{"compound": "amorphous InGaZnO4 of low density (4.75 g/cm³)", "system": "Ga atom (bonded to 5 O; 3.07 Å from the defect) at an O vacancy holding one H (charge +1; as H on metal; the missing O was bonded to 2 In and 1 Zn; nearest metals In at 1.7 Å, In at 2.4 Å, Ga at 3.1 Å, Zn at 3.3 Å and In at 3.6 Å)", "method": "r2SCAN", "remark": "not checked against measurements; a learned potential made the glass; without the cell's charged background, about 0.2 eV higher per unit of positive charge; with the core hole its sign may differ", "initial-state Ga 1s binding-energy shift (relative to its element's mean in the defect-free film) [eV]": 0.20, "initial-state Ga 1s binding-energy shift (relative to the same atom without the defect) [eV]": 0.06}
{"compound": "amorphous phase of In-Ga-Zn-O with 1:3:2 cation stoichiometry", "system": "Ga atom (neighbours O at 1.80, 1.84, 1.86 and 1.87 Å; nearest metal Zn at 2.92 Å; 2.35 Å from the defect) at interstitial H (charge +1; as a hydroxyl; nearest metals Ga at 2.3 Å, Zn at 2.7 Å, In at 2.7 Å, Ga at 2.9 Å and In at 2.9 Å)", "method": "r2SCAN", "remark": "not checked against measurements; a learned potential made the glass; without the cell's charged background, about 0.2 eV higher per unit of positive charge; with the core hole its sign may differ", "initial-state Ga 1s binding-energy shift (relative to its element's mean in the defect-free film) [eV]": 0.31, "initial-state Ga 1s binding-energy shift (relative to the same atom without the defect) [eV]": 0.25}
{"compound": "a-Ga2O3", "system": "Ga atom (bonded to 4 O; to 5 O without the defect; 2.12 Å from the defect) at an O vacancy (charge 0; the missing O was bonded to 3 Ga; nearest metals Ga at 1.4 Å, Ga at 1.6 Å, Ga at 2.1 Å, Ga at 3.0 Å and Ga at 3.4 Å)", "method": "r2SCAN", "remark": "not checked against measurements; a learned potential made the glass; with the core hole its sign may differ", "initial-state Ga 1s binding-energy shift (relative to its element's mean in the defect-free film) [eV]": 0.41, "initial-state Ga 1s binding-energy shift (relative to the same atom without the defect) [eV]": 0.52}